Compound & System & Functional & Remark & Result \\
\hline
vacancy-compensated Sr-doped Pca2₁ Hf0.5Zr0.5O2, Sr on 3.12% of cation sites and vacancies on 1.56% of O sites & (001)-oriented film at -3% epitaxial strain, biaxial, one Zr16Hf15SrO63 special quasirandom structure, uniform switching through the Pbcm phase, oxygen ions passing through the cation planes & r²SCAN+rVV10 & not checked against measurements & switching barrier 111.4 meV per formula unit; energy of the reversed state relative to the start, with the dopants left in place 0.7 meV per formula unit; spontaneous polarization (half the charge switched along c) 62.9 μC/cm² \\
vacancy-compensated Er-doped Pca2₁ Hf0.5Zr0.5O2, Er on 6.25% of cation sites and vacancies on 1.56% of O sites & (001) film, +2% biaxial strain, Hf15Zr15Er2O63 SQS cell, homogeneous polarization switching with polar and spacer layers interchanged & HSE06 on r²SCAN+rVV10 geometries & not checked against measurements; the path passes a structure below both polar states; probably an upper bound; may be too low, as this method's own top may lie elsewhere & switching barrier 7.8 meV per formula unit \\
polar orthorhombic (Pca21) HfO2 with Ce on 6.25% of the cation sites & (001) thin film, in-plane biaxial strain +1%, one Hf30Ce2O64 quasirandom supercell, homogeneous ferroelectric switching with the path passing through the tetragonal polymorph & r²SCAN+rVV10 & not checked against measurements; the tetragonal structure is distorted & switching barrier 76.3 meV per formula unit; energy of the reversed state relative to the start, with the dopants left in place 3.3 meV per formula unit; spontaneous polarization (half the charge switched along c) 48.4 μC/cm² \\
vacancy-compensated Er-doped Pca2₁ HfO2, Er on 6.25% of cation sites and vacancies on 1.56% of O sites & (001) thin film, in-plane biaxial strain 0%, one Hf30Er2O63 quasirandom supercell, homogeneous ferroelectric switching with the path passing through the tetragonal polymorph & r²SCAN+rVV10 & not checked against measurements; the tetragonal structure is no minimum here, so the path may pass by others & switching barrier 70.6 meV per formula unit; energy of the reversed state relative to the start, with the dopants left in place 16.0 meV per formula unit; spontaneous polarization (half the charge switched along c) 49.3 μC/cm² \\
vacancy-compensated Sr-doped Pca2₁ HfO2, Sr on 3.12% of cation sites and vacancies on 1.56% of O sites & (001) layer, +2% biaxial strain, one quasi-random Hf31SrO63 structure, lowest polarization-inversion path found with no constraint on the path, 32 formula units & r²SCAN+rVV10 & not checked against measurements; the path passes a structure below both polar states; its saddle is one of uniform reversal & switching barrier 19.7 meV per formula unit \\
polar orthorhombic (Pca21) HfO2 with Sc on 6.25% of the cation sites and compensating vacancies on 1.56% of the O sites & (001) film at +1% biaxial strain, one quasi-random Hf30Sc2O63 cell, uniform polarization reversal with oxygen crossing the cation planes, through Pbcm & PBEsol & not checked against measurements & switching barrier 167.6 meV per formula unit; energy of the reversed state relative to the start, with the dopants left in place 1.9 meV per formula unit; spontaneous polarization (half the charge switched along c) 67.9 μC/cm² \\
wurtzite AlN with Mg on 4.17% of the cation sites and Ge on 4.17% of the cation sites & stress-free, one quasi-random Al44Mg2Ge2N48 cell, uniform polarization reversal through the layered hexagonal structure & PBEsol & not checked against measurements & switching barrier 201.7 meV per formula unit; energy of the reversed state relative to the start, with the dopants left in place 1.4 meV per formula unit; spontaneous polarization (half the charge switched along c) 133.4 μC/cm² \\
Gd-substituted wurtzite GaN (33.3% cation-site substitution) & (0001) layer, -2% biaxial strain, one quasi-random Ga32Gd16N48 structure, lowest polarization-inversion path found with no constraint on the path, 48 formula units & PBEsol & not checked against measurements & switching barrier 46.3 meV per formula unit \\
polar orthorhombic (Pca21) ZrO2 with Ca on 6.25% of the cation sites and W on 6.25% of the cation sites & stress-free, one quasi-random Zr28Ca2W2O64 cell, uniform polarization reversal with oxygen crossing the cation planes, through Pbcm & PBEsol & not checked against measurements & switching barrier 123.4 meV per formula unit; energy of the reversed state relative to the start, with the dopants left in place 0.1 meV per formula unit; spontaneous polarization (half the charge switched along c) 67.1 μC/cm² \\
vacancy-compensated La-doped Pca2₁ ZrO2, La on 6.25% of cation sites and vacancies on 1.56% of O sites & (001) layer, +1% biaxial strain, one quasi-random Zr30La2O63 structure, lowest polarization-inversion path found with no constraint on the path, 32 formula units & r2SCAN & not checked against measurements & switching barrier 13.9 meV per formula unit \\
polar orthorhombic (Pca21) Hf0.5Zr0.5O2 with Al on 6.25% of the cation sites, Ti on 3.12% of the cation sites and compensating vacancies on 1.56% of the O sites & stress-free, one quasi-random Zr15Hf14Al2TiO63 cell, lowest unconstrained path found for polarization reversal in 32 formula units & PBEsol & not checked against measurements & switching barrier 25.6 meV per formula unit \\
vacancy-compensated Gd-doped Pca2₁ HfO2, Gd on 6.25% of cation sites and vacancies on 1.56% of O sites & (001) thin film, in-plane biaxial strain +2%, one Hf30Gd2O63 quasirandom supercell, homogeneous ferroelectric switching with the path passing through the tetragonal polymorph & HSE06 on r²SCAN+rVV10 geometries & not checked against measurements; the tetragonal structure is distorted & switching barrier 48.6 meV per formula unit \\
wurtzite AlN with Sb on 8.33% of the cation sites & stress-free, one quasi-random Al44Sb4N48 cell, lowest unconstrained path found for polarization reversal in 48 formula units & r²SCAN+rVV10 & not checked against measurements; may not be the barrier out of the starting state; the saddle is unconfirmed & switching barrier 82.5 meV per formula unit \\
polar orthorhombic (Pca21) Hf0.75Zr0.25O2 with Ge on 3.12% of the cation sites & stress-free, one quasi-random Hf23Zr8GeO64 cell, uniform polarization reversal with the polar and spacer layers swapping roles & PBEsol & not checked against measurements; another path to the same state is lower & switching barrier 71.9 meV per formula unit \\
polar orthorhombic Hf0.5Zr0.5O2 (space group Pca2_1) with 3.12% of the cations replaced by Ca and 6.25% by Ta & zero external stress, single Zr15Hf14Ta2CaO64 SQS cell, lowest-lying free (unconstrained) switching path found, 32-f.u. cell & LDA & not checked against measurements & switching barrier 50.8 meV per formula unit \\
AlN (wurtzite), Zn content 16.7% and Ti content 16.7% of cation sites & (0001) layer, +3% biaxial strain, one quasi-random Al32Zn8Ti8N48 structure, lowest polarization-inversion path found with no constraint on the path, 48 formula units & HSE06 on r²SCAN+rVV10 geometries & not checked against measurements & switching barrier 65.0 meV per formula unit \\